When an O atom (bonded to 4 Zn; 3.41 Å from the defect) at an O vacancy (charge 0; the missing O was bonded to 1 In and 3 Zn; nearest metals Zn at 1.6 Å, Zn at 1.8 Å, Zn at 1.8 Å, In at 2.6 Å and Zn at 3.1 Å) in amorphous indium-zinc oxide (1:3 In:Zn) is calculated with r²SCAN (remark: not checked against measurements; a learned potential made the glass; with the core hole its sign may differ), the O 1s binding energy shift in the initial-state approximation, relative to the O mean in the pristine film is -0.53 eV and the initial-state O 1s core-level shift (CLS) from the same atom's binding energy in the pristine structure is -0.02 eV.

We ran r²SCAN on an O atom (of a hydroxyl; neighbours Ga at 1.85 Å (which has 4 O), Zn at 1.97 Å (4 O); H at 0.971 Å; 0.97 Å from the defect) at interstitial H (charge +1; as a hydroxyl; nearest metals Ga at 2.4 Å, Zn at 2.6 Å, Ga at 2.7 Å, Zn at 2.9 Å and Ga at 3.1 Å) in amorphous gallium-zinc oxide (1:1 Ga:Zn) (remark: not checked against measurements; a learned potential made the glass; without the cell's charged background, about 0.2 eV higher per unit of positive charge; with the core hole its sign may differ) and found that its O 1s binding energy shift in the initial-state approximation, relative to the O mean in the pristine film is 0.84 eV and its initial-state O 1s core-level shift (CLS) from the same atom's binding energy in the pristine structure is 1.35 eV.

When an O atom (bonded to 2 In and 2 Zn; 2.71 Å from the defect) at interstitial H (charge +1; as a hydroxyl; nearest metals In at 2.4 Å, In at 2.6 Å, Zn at 2.8 Å, In at 2.8 Å and In at 2.8 Å) in amorphous indium-zinc oxide (5:1 In:Zn) is calculated with r²SCAN (remark: not checked against measurements; a learned potential made the glass; without the cell's charged background, about 0.2 eV higher per unit of positive charge; with the core hole its sign may differ), the O 1s binding energy shift in the initial-state approximation, relative to the O mean in the pristine film is -0.36 eV and the initial-state O 1s core-level shift (CLS) from the same atom's binding energy in the pristine structure is 0.03 eV.

We ran r²SCAN on an O atom (bonded to 1 Ga and 2 Zn; to 1 Ga and 3 Zn without the defect; 1.57 Å from the defect) at an O vacancy holding two H (charge +2; as one H on metal and a hydroxyl; the missing O was bonded to 2 Ga and 1 Zn; nearest metals Ga at 1.9 Å, Ga at 1.9 Å, Ga at 2.9 Å, Zn at 3.0 Å and Zn at 3.3 Å) in amorphous gallium-zinc oxide (1:2 Ga:Zn) (remark: not checked against measurements; a learned potential made the glass; without the cell's charged background, about 0.2 eV higher per unit of positive charge; with the core hole its sign may differ) and found that its O 1s binding energy shift in the initial-state approximation, relative to the O mean in the pristine film is 0.35 eV and its initial-state O 1s core-level shift (CLS) from the same atom's binding energy in the pristine structure is 0.45 eV.

We ran r²SCAN on an O atom (of a hydroxyl; neighbours In at 2.20 Å (which has 5 O), Zn at 2.26 Å (5 O), In at 2.40 Å (6 O); H at 1.005 Å; 1.0 Å from the defect) at interstitial H (charge +1; as a hydroxyl; nearest metals In at 2.5 Å, In at 2.6 Å, Ga at 2.6 Å, Zn at 2.7 Å and In at 2.7 Å) in amorphous In-Ga-Zn oxide (In:Ga:Zn = 2:1:3) (remark: not checked against measurements; a learned potential made the glass; without the cell's charged background, about 0.2 eV higher per unit of positive charge; with the core hole its sign may differ) and found that its O 1s binding energy shift in the initial-state approximation, relative to the O mean in the pristine film is 0.82 eV and its initial-state O 1s core-level shift (CLS) from the same atom's binding energy in the pristine structure is 1.14 eV.

When an O atom (bonded to 1 In and 2 Ga; 2.56 Å from the defect) at interstitial H (charge -1; as H on metal; nearest metals Ga at 1.7 Å, In at 1.9 Å, In at 2.9 Å, In at 3.2 Å and Ga at 3.6 Å) in amorphous indium-gallium oxide (2:1 In:Ga) is calculated with r²SCAN (remark: not checked against measurements; a learned potential made the glass; usually not the lowest form at this charge; without the cell's charged background, about 0.2 eV higher per unit of positive charge; with the core hole its sign may differ), the O 1s binding energy shift in the initial-state approximation, relative to the O mean in the pristine film is 0.12 eV and the initial-state O 1s core-level shift (CLS) from the same atom's binding energy in the pristine structure is -0.15 eV.

We ran r²SCAN on an O atom (bonded to 1 Ga and 2 Zn; 1.60 Å from the defect) at interstitial H (charge +1; as a hydroxyl; nearest metals Ga at 2.5 Å, In at 2.7 Å, Zn at 2.7 Å, Zn at 2.7 Å and Zn at 2.9 Å) in amorphous oxide with a metal composition of In:Ga:Zn = 1:1:2 (remark: not checked against measurements; a learned potential made the glass; without the cell's charged background, about 0.2 eV higher per unit of positive charge; with the core hole its sign may differ) and found that its O 1s binding energy shift in the initial-state approximation, relative to the O mean in the pristine film is 0.10 eV and its initial-state O 1s core-level shift (CLS) from the same atom's binding energy in the pristine structure is 0.25 eV.

We ran r²SCAN on an O atom (bonded to 4 In; 3.52 Å from the defect) at interstitial H (charge -1; as H on metal; nearest metals Zn at 1.8 Å, In at 1.9 Å, In at 2.9 Å, In at 3.3 Å and In at 3.4 Å) in amorphous oxide with a metal composition of In:Ga:Zn = 10:1:1 (remark: not checked against measurements; a learned potential made the glass; the structure isn't a minimum in HSE06; usually not the lowest form at this charge; without the cell's charged background, about 0.2 eV higher per unit of positive charge; with the core hole its sign may differ) and found that its O 1s binding energy shift in the initial-state approximation, relative to the O mean in the pristine film is 0.25 eV and its initial-state O 1s core-level shift (CLS) from the same atom's binding energy in the pristine structure is 0.01 eV.

We ran r²SCAN on an O atom (bonded to 2 In and 2 Zn; 3.09 Å from the defect) at an O vacancy (charge +2; the missing O was bonded to 2 In and 2 Zn; nearest metals Zn at 2.4 Å, In at 2.5 Å, Zn at 2.7 Å, In at 2.8 Å and Zn at 2.9 Å) in amorphous indium-zinc oxide (1:1 In:Zn) (remark: not checked against measurements; a learned potential made the glass; without the cell's charged background, about 0.2 eV higher per unit of positive charge; with the core hole its sign may differ) and found that its O 1s binding energy shift in the initial-state approximation, relative to the O mean in the pristine film is -0.32 eV and its initial-state O 1s core-level shift (CLS) from the same atom's binding energy in the pristine structure is 0.08 eV.

When an O atom (bonded to 2 Ga and 1 Zn; 2.62 Å from the defect) at interstitial H (charge -1; as a hydroxyl; nearest metals Ga at 2.6 Å, Ga at 2.6 Å, Ga at 2.8 Å, Ga at 3.4 Å and Zn at 3.4 Å) in amorphous oxide with a metal composition of In:Ga:Zn = 2:3:1 is calculated with r²SCAN (remark: not checked against measurements; a learned potential made the glass; it may ionize in a larger cell; metals trap two of the electrons, and in HSE06 such forms are almost never as stable as charge +1; without the cell's charged background, about 0.2 eV higher per unit of positive charge; with the core hole its sign may differ), the O 1s binding energy shift in the initial-state approximation, relative to the O mean in the pristine film is -0.09 eV and the initial-state O 1s core-level shift (CLS) from the same atom's binding energy in the pristine structure is -0.28 eV.

We ran r²SCAN on an O atom (bonded to 2 In and 1 Zn; 3.47 Å from the defect) at an O vacancy holding one H (charge -1; as H on metal; the missing O was bonded to 3 In and 1 Zn; nearest metals Zn at 1.7 Å, In at 1.9 Å, In at 2.7 Å, Zn at 3.1 Å and In at 3.2 Å) in amorphous oxide with a metal composition of In:Ga:Zn = 5:1:6 (remark: not checked against measurements; a learned potential made the glass; metals trap two of the electrons, and in HSE06 such forms are almost never as stable as charge +1; without the cell's charged background, about 0.2 eV higher per unit of positive charge; with the core hole its sign may differ) and found that its O 1s binding energy shift in the initial-state approximation, relative to the O mean in the pristine film is -0.13 eV and its initial-state O 1s core-level shift (CLS) from the same atom's binding energy in the pristine structure is 0.17 eV.

When an O atom (bonded to 3 In and 1 Ga; 3.85 Å from the defect) at an O vacancy holding two H (charge +2; as one H on metal and a hydroxyl; the missing O was bonded to 3 In; nearest metals In at 2.1 Å, In at 2.1 Å, In at 2.2 Å, In at 3.0 Å and In at 3.5 Å) in amorphous In-Ga-Zn oxide (In:Ga:Zn = 4:1:1) is calculated with r²SCAN (remark: not checked against measurements; a learned potential made the glass; the structure isn't a minimum in HSE06; without the cell's charged background, about 0.2 eV higher per unit of positive charge; with the core hole its sign may differ), the O 1s binding energy shift in the initial-state approximation, relative to the O mean in the pristine film is 0.56 eV and the initial-state O 1s core-level shift (CLS) from the same atom's binding energy in the pristine structure is 0.17 eV.

We ran r²SCAN on an O atom (bonded to 3 Ga; 2.78 Å from the defect) at interstitial H (charge -1; as a hydroxyl; nearest metals Ga at 2.4 Å, Ga at 2.5 Å, Ga at 2.5 Å, Ga at 2.7 Å and Ga at 2.9 Å) in amorphous Ga-Zn oxide (Ga:Zn = 5:1) (remark: not checked against measurements; a learned potential made the glass; metals trap two of the electrons; includes a lasting rearrangement of the glass; without the cell's charged background, about 0.2 eV higher per unit of positive charge; with the core hole its sign may differ) and found that its O 1s binding energy shift in the initial-state approximation, relative to the O mean in the pristine film is 0.83 eV and its initial-state O 1s core-level shift (CLS) from the same atom's binding energy in the pristine structure is 0.11 eV.

We ran r²SCAN on an O atom (bonded to 2 Ga and 2 Zn; 3.99 Å from the defect) at interstitial H (charge -1; as H on metal; nearest metals Zn at 1.6 Å, In at 1.9 Å, Ga at 3.4 Å, Zn at 3.5 Å and Zn at 3.5 Å) in amorphous In-Ga-Zn oxide (In:Ga:Zn = 2:1:2) (remark: not checked against measurements; a learned potential made the glass; usually not the lowest form at this charge; without the cell's charged background, about 0.2 eV higher per unit of positive charge; with the core hole its sign may differ) and found that its O 1s binding energy shift in the initial-state approximation, relative to the O mean in the pristine film is -0.32 eV and its initial-state O 1s core-level shift (CLS) from the same atom's binding energy in the pristine structure is 0.08 eV.

When an O atom (bonded to 1 In, 1 Ga and 2 Zn; 2.93 Å from the defect) at an O vacancy with one H 4.0 Å away (charge -1; as H on metal; the missing O was bonded to 2 In and 2 Zn; the metals nearest to the vacant site are Ga at 1.6 Å, In at 1.6 Å, Zn at 2.1 Å, Ga at 3.2 Å and Zn at 3.4 Å) in amorphous oxide with a metal composition of In:Ga:Zn = 3:1:1 is calculated with r²SCAN (remark: not checked against measurements; a learned potential made the glass; it may ionize in a larger cell; metals trap two of the electrons, and in HSE06 such forms are almost never as stable as charge +1; without the cell's charged background, about 0.2 eV higher per unit of positive charge; with the core hole its sign may differ), the O 1s binding energy shift in the initial-state approximation, relative to the O mean in the pristine film is -0.22 eV and the initial-state O 1s core-level shift (CLS) from the same atom's binding energy in the pristine structure is -0.57 eV.

We ran r²SCAN on an O atom (bonded to 3 Ga; to 1 In and 2 Ga without the defect; 3.70 Å from the defect) at an O vacancy with one H 3.4 Å away (charge -1; as H on metal; the missing O was bonded to 3 In and 1 Ga; the metals nearest to the vacant site are Ga at 1.5 Å, Zn at 1.9 Å, Ga at 2.2 Å, Zn at 3.2 Å and Ga at 3.3 Å) in a-InGaZnO₄ (remark: not checked against measurements; a learned potential made the glass; metals trap two of the electrons, and in HSE06 such forms are almost never as stable as charge +1; without the cell's charged background, about 0.2 eV higher per unit of positive charge; with the core hole its sign may differ) and found that its O 1s binding energy shift in the initial-state approximation, relative to the O mean in the pristine film is -0.15 eV and its initial-state O 1s core-level shift (CLS) from the same atom's binding energy in the pristine structure is -0.40 eV.